Simulation summary

RPBE ΔSCF on r2SCAN+rVV10 geometries predicts that a surface Ru atom (bonded to 6 Al and 4 Ru, and to O of the adsorbate; 0.1 Å above the adsorbate-free surface's top heavy atom) beside intact adsorbed MeOH on clean RuAl(110) surface (coverage 1.00 per nm²) (remark: its lab check passed, but had no case like this) has an E$_{B}$(Ru 3d5/2) − E$_{B}$(substrate Ru 3d5/2) of 0.12 eV.
PBEsol on HSE06 geometries gives F$_{i}$ in InGaZnO$_{4}$ (P2/m) (Ga and Zn ordered in rows, charge 0, spin 1/2, about Cs symmetry, nucleus: Ga with 5 O at 1.94 to 2.11 Å and 1 F at 2.03 Å, 4.26 Å from the atom with the most spin) (remark: the isotropic part lacks core polarization) a ⁶⁹Ga isotropic hyperfine coupling of -7.61 MHz and a ⁶⁹Ga anisotropic hyperfine parameter b (A∥ = a + 2b) of 0.61 MHz.